Calculated properties

aqueous [Co(C2H3O2)(OH)(H2O)4]⁺, octahedral, singlet, ligand bound by 1 carboxyl O; ligand, in any protonation state: acetate / ωB97M-V/SMD//B3LYP-D4 with no outer waters / Co–O(carboxyl) Wiberg bond index: 0.42 / cobalt–hydroxo Wiberg bond order (WBO): 0.60 / minimum Co–water Wiberg bond order: 0.23 / WBI_max(Co–OH₂): 0.38